crystal	theory	remark	result	observed
PtTe/AlGaAs2(001)	r2SCAN with HSE06 band edges	this method failed its lab check	Schottky barrier Φ_n 1.15 eV; Schottky barrier Φ_p 0.59 eV	-
I-42d zinc tin phosphide (110) covered by F-43m gallium arsenide (110)	r2SCAN+rVV10 with dielectric-dependent hybrid r2SCAN band edges	not checked against measurements	valence band offset ΔE_v (positive if lower in the substrate) 0.31 eV; conduction band offset ΔE_c (positive if lower in the substrate) -0.13 eV	the interface of GaAs with ZnSnP2: valence band offset 0.13 eV (GaAs's edge is the higher), conduction band offset 0.03 eV (in size, staggered gaps)
boron oxide in contact with gallium antimonide	dielectric-dependent PBE0	a learned potential made the glass; this method failed its lab check	calculated electronic band gap of the insulating layer 10.384 eV	-
Ga0.875Al0.125P/GaP0.9375As0.0625 (substrate: GaP(001))	HSE06 + spin-orbit coupling	-	conduction band offset ΔE_c (positive if lower in the first layer) 0.054 eV; valence band offset ΔE_v (positive if lower in the second layer) -0.130 eV; calculated E_g(first layer) 2.230 eV; calculated E_g(second layer) 2.154 eV	-
Pna2_1 cadmium diphosphide (100) on top of P4/nmm bismuth oxyfluoride (001)	r2SCAN+rVV10	-	work of interfacial separation 0.51 J m⁻²; shortest film–substrate distance 2.45 Å; interface dipole barrier 0.49 eV	-
P6_3/mmc boron nitride (0001) covered by C2/m indium disilicate (110)	r2SCAN+rVV10 with HSE06 band edges	-	valence band offset ΔE_v (positive if lower in the substrate) -1.97 eV; conduction band offset ΔE_c (positive if lower in the substrate) -2.71 eV	-
HfNb/zirconia gate stack	r2SCAN with HSE06 band edges	a learned potential made the glass; doubtful	Schottky barrier Φ_p 4.12 eV	-
C2/m CuAl(001) on I4/mmm Sr2ZnN2(001)	r2SCAN+rVV10	this method failed a lab check: work of separation	work of interfacial separation 1.52 J m⁻²	-
C2/c ZnSiO3(100) on R-3m MgB9N(0001)	r2SCAN+rVV10 with HSE06 band edges	-	valence band offset ΔE_v (positive if lower in the substrate) -2.98 eV; conduction band offset ΔE_c (positive if lower in the substrate) 0.21 eV	-
P6_3/mmc Ti2AlN(10-10) on top of R-3m SrNiF6(11-20)	r2SCAN+rVV10	-	shortest film–substrate distance 1.79 Å; interface dipole barrier -3.42 eV	-
gold(001)/B-ended aluminium diboride-type hafnium diboride (0001) interface	r2SCAN+rVV10	-	work of separation (WoS) 2.95 J m⁻²; interfacial work of adhesion (bounded above by 2γ of the metal) 2.79 J m⁻²; Young's contact angle 0 deg; interfacial distance 2.10 Å	-
Ag(111) on ZrSi(111) (FeB structure)	r2SCAN+rVV10	-	work of separation (WoS) 2.28 J m⁻²; interfacial work of adhesion (bounded above by 2γ of the metal) 2.28 J m⁻²; Young's contact angle 33 deg; interfacial distance 1.46 Å	-